Simulation summary

* H at the Σ13 (320)[001] STGB in fcc Cu, 0.69 nm² per solute atom: DFT (r2SCAN) (remark: not checked against measurements) free-surface segregation energy, ΔE_seg^FS, relative to interstitial solute in bulk Cu, for the lowest-energy site on either fracture surface (negative = segregation favored) -0.72 eV
* carbon at the coincidence-lattice interface between the (111) face of Cu and the (0001) face of Ru, 1 solute per 0.72 nm², 13:12 surface unit cell match, twist angle 16.1°, Ru strain -2.7% and -2.7%: DFT (r2SCAN) (remark: not checked against measurements; an idealized interface, with no sites tried inside the Ru; the conductor would break within itself first) E_seg^FS, interstitial solute from bulk Cu to the Cu fracture surface (negative = bound) -0.30 eV